Simulation summary

r2SCAN run on ZrNbTc₂ (Fm3̄m, No. 225) finished: computed energy band gap = 0.00 eV